DFT results

- scission of surface-bound Co(CH2CHCH2)(CO)3 into surface-bound Co(CH2CHCH2)(CO)2 and CO on the Co/Si termination of CoSi2(110): rev-vdW-DF2 (remark: DFT didn't follow the whole path) Co-C distance in the transition state (breaking bond) 1.81 Å, magnitude of the transition state's imaginary frequency (rigid slab) 52 cm-1, net Bader charge on the adsorbate in the transition state 0.00 e, zero-point correction to the forward barrier -0.01 eV